DFT results

tetragonal Hf0.75Zr0.25O2:Si (P42/nmc, Si at 3.12% of cations), zero external stress, random alloy modelled by one Hf23Zr8SiO64 SQS by r2SCAN+rVV10 (remark: the tetragonal cell is distorted, and is tetragonal only on average) → mean Bader charge on Si atoms 3.31 e, mean Bader charge on Hf atoms 2.74 e, mean Bader charge on Zr atoms 2.70 e, mean Bader charge on O atoms -1.37 e